Calculated properties

Calculations on alpha-KHF2 [I4/mcm] with GW (G0W0@r2SCAN) yield a computed least direct gap of 12.25 eV, a quasiparticle weight at valence top of 0.83 and a quasiparticle weight at conduction bottom of 0.91.